Simulation summary

With r2SCAN, we obtain for Sr₃Co₄Sn₄ in I4̄3m an optical reflectivity R at 450 nm of 47 %, an optical reflectivity R at 550 nm of 47 %, an optical reflectivity R at 633 nm of 53 % and an optical reflectivity R at 650 nm of 54 %.
Calculations on ScHfAl in I4mm with r2SCAN yield an optical reflectivity R at 450 nm of 48 %, an optical reflectivity R at 550 nm of 51 %, an optical reflectivity R at 633 nm of 60 % and an optical reflectivity R at 650 nm of 59 %.
Calculations on In₂AsSe in P4/mmm with r2SCAN yield an optical reflectivity R at 450 nm of 52 %, an optical reflectivity R at 550 nm of 41 %, an optical reflectivity R at 633 nm of 40 % and an optical reflectivity R at 650 nm of 40 %.
Calculations on Y₂PtSe in Cmcm with r2SCAN yield an optical reflectivity R at 450 nm of 35 %, an optical reflectivity R at 550 nm of 34 %, an optical reflectivity R at 633 nm of 31 % and an optical reflectivity R at 650 nm of 31 %.
Calculations on LaIr₅Si₂ in Immm with r2SCAN yield an optical reflectivity R at 450 nm of 51 %, an optical reflectivity R at 550 nm of 54 %, an optical reflectivity R at 633 nm of 56 % and an optical reflectivity R at 650 nm of 56 %.
With r2SCAN, we obtain for La2Rh3AuGa4 in P-4m2 an optical reflectivity R at 450 nm of 54 %, an optical reflectivity R at 550 nm of 56 %, an optical reflectivity R at 633 nm of 52 % and an optical reflectivity R at 650 nm of 52 %.
Calculations on Zr₃NbRh₂ in P4/mmm with r2SCAN yield an optical reflectivity R at 450 nm of 49 %, an optical reflectivity R at 550 nm of 57 %, an optical reflectivity R at 633 nm of 63 % and an optical reflectivity R at 650 nm of 64 %.
With r2SCAN, we obtain for DyTiGe in P4/nmm an optical reflectivity R at 450 nm of 51 %, an optical reflectivity R at 550 nm of 45 %, an optical reflectivity R at 633 nm of 47 % and an optical reflectivity R at 650 nm of 46 %.
With r2SCAN, we obtain for Ca₂RhPt₃Al₄ in P4̄m2 an optical reflectivity R at 450 nm of 57 %, an optical reflectivity R at 550 nm of 60 %, an optical reflectivity R at 633 nm of 66 % and an optical reflectivity R at 650 nm of 66 %.
Calculations on Sc₂C in R3̄m with r2SCAN yield an optical reflectivity R at 450 nm of 28 %, an optical reflectivity R at 550 nm of 35 %, an optical reflectivity R at 633 nm of 41 % and an optical reflectivity R at 650 nm of 42 %.
Calculations on YAgZn4 in F-43m with r2SCAN yield an optical reflectivity R at 450 nm of 58 %, an optical reflectivity R at 550 nm of 69 %, an optical reflectivity R at 633 nm of 68 % and an optical reflectivity R at 650 nm of 69 %.
Calculations on ordered Sr₀.₅Ca₀.₅Sn₃ in P6̄m2 with r2SCAN yield an optical reflectivity R at 450 nm of 66 %, an optical reflectivity R at 550 nm of 71 %, an optical reflectivity R at 633 nm of 73 % and an optical reflectivity R at 650 nm of 73 %.
Calculations on PdGe4 in P4/nbm with r2SCAN+rVV10 yield an optical reflectivity R at 450 nm of 70 %, an optical reflectivity R at 550 nm of 68 %, an optical reflectivity R at 633 nm of 68 % and an optical reflectivity R at 650 nm of 69 %.
With r2SCAN, we obtain for Y₄RuAl in C2/c an optical reflectivity R at 450 nm of 48 %, an optical reflectivity R at 550 nm of 48 %, an optical reflectivity R at 633 nm of 50 % and an optical reflectivity R at 650 nm of 51 %.
With r2SCAN, we obtain for ScFe₃B₂ in P6/mmm an optical reflectivity R at 450 nm of 48 %, an optical reflectivity R at 550 nm of 57 %, an optical reflectivity R at 633 nm of 58 % and an optical reflectivity R at 650 nm of 59 %.
With r2SCAN, we obtain for Sr₂MgPt₄In₃ in P4̄m2 an optical reflectivity R at 450 nm of 45 %, an optical reflectivity R at 550 nm of 63 %, an optical reflectivity R at 633 nm of 67 % and an optical reflectivity R at 650 nm of 67 %.